{"compound": "Al8P2As3Sb3", "space_group": "P3m1", "method": "r²SCAN", "calculated band gap [eV]": 0.51}
{"compound": "Ge3S2Se", "space_group": "P-3m1", "method": "HSE", "remark": "doubtful: the step to a band edge, which was taken from another method's bands, may not hold here", "calculated band gap [eV]": 0.00}